First-principles data

Task: estimate the Stillinger-Weber (force field) result for ordered CdS0.5Se0.5 [P-4m2] (uniaxial [100] strain of +2%, laterally clamped).
Answer: E(ε) − E(0) 3.412 meV per atom and σ (uniaxial, tension positive) 2.061 GPa

Q: What does GGA-PBEsol give for ZnMn3F8 [P-42m] (+1.2% uniaxial deformation along [001])?
A: The largest on-site spin moment is 4.465 Bohr magnetons, the E(ε) − E(0) is 0.468 meV per atom and the σ (uniaxial, tension positive) is 1.358 GPa.

Task: estimate the SevenNet-l3i5 (machine-learned potential) result for ordered VS1.75Se0.25 [R3m].
Answer: lowest q = 0 optical phonon frequency ν_opt (minus sign if imaginary) 41.33 cm^-1

Task: estimate the GGA-PBEsol result for AlGa2N3 [P3m1].
Answer: unit-cell parameter a 3.154 Å, unit cell dimension c 7.725 Å, theoretical density 5.200 g/cm^3 and nearest-neighbor distance averaged over all atoms 1.919 Å